[DFT-r2SCAN] an N vacancy with added 2 H near the interface of Si3N4 on the polar faces of Al0.25Ga0.75N, 1.2 Å into the amorphous Si3N4 from interface 1, the metal face, (0001), of Al0.25Ga0.75N against Si3N4 (remark: one site in one model; a metastable level in HSE06; the defect moves or rebonds away from this site; the same calculation in HSE06 missed its lab check): Fermi level position above the Al0.25Ga0.75N VBM where the stable charge state changes between +3 and +2 = 1.50 eV
[rev-vdW-DF2] cyclo[C(CH2O)CHCHCHCH](ads) + O(ads) → cyclo[C(CHO)CHCHCHCH](ads) + OH(ads) on Rh(100): C-H bond length in the transition state (breaking bond) = 1.35 angstrom, H···O distance in the TS geometry (bond making) = 1.27 angstrom, TS imaginary mode frequency with a frozen slab (absolute value) = 1467 cm^-1, Bader charge on the adsorbate in the transition state (net) = -1.09 e, ZPE(TS) − ZPE(reactant state) = -0.16 eV
[DFT-PBEsol] trinickel aluminide [Pm-3m, #221], randomly distributed Al vacancies, 23% Al-site defects, equivalent to 5.8 in every 100 lattice sites, spins initialized ferromagnetically (remark: any ferromagnetism of this host is weak, and may not be real): mean absolute value of the on-site magnetic moments mi = 0.28 Bohr magnetons, largest local magnetic moment magnitude = 0.69 Bohr magnetons
[transition-state theory on PBEsol with r2SCAN+rVV10's prefactor] isolated W adatom on Cu(110) under 3% biaxial compressive strain (remark: not checked against measurements; the adatom is metastable, as it's lower once it enters or rearranges the surface; the adatom is partly embedded, or the surface buckles under it): jump rate per path in the next-easiest direction after the easiest at 25 °C = 3.1e-32 s⁻¹, jump rate per path in the next-easiest direction after the easiest at 100 °C = 2.5e-23 s⁻¹, jump rate per path in the next-easiest direction after the easiest at 250 °C = 3.6e-13 s⁻¹, jump rate per path in the next-easiest direction after the easiest at 400 °C = 1.5e-07 s⁻¹
[rev-vdW-DF2] SiH2I2 on NbSi2(10-12) with Si termination and an I precoverage of 5.2 per nm², supercell area of 1.53 nm² (remark: this method missed its lab check on clean surfaces; the surface itself rearranges; an adsorbate has partly split; an adsorbed state may be short-lived; it may split as it lands; it binds differently on the clean surface): adsorption energy relative to that on the clean surface (positive = destabilized) = 0.86 eV
[r2SCAN-D4/SMD//B3LYP-D4] the aqueous cleavage of the Si-N bond of Si(NHSiH3)2(NH2)-NHSiH3 (a cluster model of silicon nitride) by HF, 3 further explicit waters, etchant at 1 mol/L, associative path (remark: this method missed its lab check; in ωB97M-V/SMD it lies below a neighboring minimum, so is no barrier from that side): TS2 free energy vs. free reactants (2 H transfers, 25 °C) = 6.2 kJ mol⁻¹
[PBE0-D3(BJ) on r2SCAN+rVV10 geometries] a-TiSi2O6, reaction Si-O + NH3 → Si-NH2 + H-O of one molecule with one Si-O bond, mean of representative bonds, n = 3 (remark: barely checked against measurements; a learned potential made the glass; probably about 0.2 eV too low, to judge by coupled cluster on molecules; the search is unsure in glasses with a metal; at some sites the attacked bond doesn't fully break; includes the molecule's move from another atom, where it may react more easily): energy barrier relative to the most stable pre-reaction complex at the bond = 2.48 eV
[r2SCAN+rVV10//rev-vdW-DF2] reaction NiCp(NO)* → Ni(NO)* + (Cp)* on Al/Ni-terminated NiAl(110) precovered with 22.4 Ni per nm², supercell area of 0.94 nm² (remark: the same calculation in rev-vdW-DF2 missed its lab check on clean surfaces' barriers; the surface itself rearranges; may include the slab's own magnetism; the layer rearranges into a higher form than its reference, and a lower one may exist; only an estimate, as no saddle converged): apparent activation barrier, referenced to the gas-phase reactant = -3.25 eV